At the r2SCAN meta-GGA level, hydrogen interstitial migration in cubic gold (Au) in Fm3̄m (fcc) shows a migration barrier in all three dimensions of 0.18 eV.

At the HSE06 hybrid DFT level, carbon interstitial migration in rhombohedral yttrium oxide fluoride (YOF) in R3̄m (rhombohedral, +4 charge state) (remark: In r2SCAN a form with the displaced host atom further from the guest, or the host further rearranged, lies up to 0.2 eV below the lowest compact form; In r2SCAN the search met a form with two or more host atoms on other elements' sites, 1.8 eV under the path's top) shows an energy barrier for migration within the (0 0 1) plane of 1.36 eV.